First-principles data

Task: estimate the hybrid DFT (HSE06) result for a nitrogen vacancy in sinoite (disilicon dinitride oxide) (net spin 0 μB at charge +1 and 1 μB at charge 0) (remark: the same atoms are lower as another defect).
Answer: transition level above valence band (+1/0) 2.99 eV and transition level below conduction band (+1/0) 3.61 eV